Calculated properties

| formula | case | method | remark | result |
|---|---|---|---|---|
| tetragonal ZrO2:Al,Ta (P42/nmc, 12.5% Al and 12.5% Ta relative to all cations) | 0 GPa, Zr24Al4Ta4O64 quasirandom supercell, single configuration | r²SCAN+rVV10 | the tetragonal cell is distorted, and is tetragonal only on average | effective coordination number of O 2.9; average first-shell bond length of O 2.067 Å |
| TaN(100) (cubic, clean, distorted) | O atom (in OH; bonded to H, and to Ta of the surface) of reacted acetylacetone (enol) (split into C5H7O (on Ta) and OH (on Ta)), at a coverage of 0.65/nm² | PBEsol ΔSCF on r²SCAN+rVV10 geometries | its lab check passed, but had no case like this; the thin slab distorts; the surface is metastable, as it has a lower form; the slab is probably too thin, so it may be 0.4 eV off; other products may be lower | O 1s binding energy (referenced to the Fermi level, calibrated to one measured line) 531.19 eV |
| polar orthorhombic (space group No. 29) ZrO2 co-substituted with La (6.25% of cation sites) and Ce (3.12% of cation sites) plus compensating O-site vacancies (1.56% of O sites) | at zero stress, single quasirandom Zr29La2CeO63 supercell without domain walls, tensor axes: 1 long axis, 3 along P (P = 0 in fluorite) | r²SCAN | not checked against measurements | elastic stiffness coefficient c44 (Voigt notation) 77 GPa; elastic stiffness coefficient c55 (Voigt notation) 66 GPa; elastic stiffness coefficient c66 (Voigt notation) 99 GPa |
| clean NiSi(010) (Pnma setting, b the shortest axis) | C atom (in C4H10Al; bonded to 2 H, C and Al) of reacted AlEt3 (split into C4H10Al (on Ni) and C2H5 (on Si)), at a coverage of 0.89/nm² | RPBE ΔSCF on r²SCAN+rVV10 geometries | not checked against measurements; the thin slab distorts; the surface is metastable, as it has a lower form; other products may be lower | core-level C 1s binding-energy shift (relative to C bonded to 2 H, C and Al in gaseous AlEt3, after adding the adsorbate-free surface's work function) -1.06 eV |
| amorphous In-Ga-Zn oxide (In:Ga:Zn = 2:3:1) | O atom (neighbours Ga at 1.92 Å (which has 5 O), In at 2.10 Å (3 O), In at 2.25 Å (5 O); 2.56 Å from the defect) at an O vacancy (charge +1; the missing O was bonded to 3 In; nearest metals In at 1.7 Å, In at 2.2 Å, In at 2.3 Å, Ga at 3.1 Å and Zn at 3.4 Å) | HSE06 on r²SCAN geometries | not checked against measurements; a learned potential made the glass; this form is never the stable one in HSE06 | isotropic ¹⁷O hyperfine constant a_iso -74.0 MHz; smallest-magnitude principal value of the ¹⁷O hyperfine tensor -55.0 MHz; ¹⁷O HFC tensor principal value of intermediate magnitude -55.0 MHz; principal ¹⁷O hyperfine coupling constant of largest magnitude -113 MHz |
| fcc Ir(111)/TaN(111)/fcc Ir(111) junction with 15 atomic layers of Ta-terminated rock-salt TaN | written from the bottom layer up, lattice-matched with 4:3:4 surface cells, strains up to 0.7%, close-packed rows misoriented by 30° at the lower interface and 30° at the upper, upper lead in the same crystal orientation as the lower | RPBE | the same calculation in r2SCAN missed its lab check; an idealized interface; a lower structure may exist | interface work of adhesion, TaN/top Ir 5.33 J/m2 |
| hydroxylated α-Al2O3(0001), with 15.3 bridging OH per nm² | reaction O-H* + O-Mg(C5H5)* → (O)2Mg* + CpH (later ligand exchange; following O-H* + MgCp2 → O-Mg(C5H5)* + CpH; the grafted Mg is bonded to one O and two OH of the surface), 1.37 nm² cell | r²SCAN+rVV10 | - | d(H–C) at the TS (bond formed) 1.23 Å; R(O-H) in the transition-state geometry, bond broken 1.52 Å; TS bond length r(Mg–C), shortest of 5 bonds broken in the reaction 2.46 Å; length of the longest of 5 scissile Mg–C bonds in the TS geometry 3.22 Å; lower bound on ν_imag at the transition state 306 1/cm |
| the gas-phase abstraction Co(acac)2 + H → Co(CH3C(O)CHC(CH2)O)(acac) + H2 | acac: acetylacetonate | r²SCAN-D4//ωB97X-D3(BJ) | the same calculation in ωB97M-V missed its lab check on transition metals' reaction enthalpies | H(products) − H(reactants) at 298 K -61.7 kJ mol⁻¹ |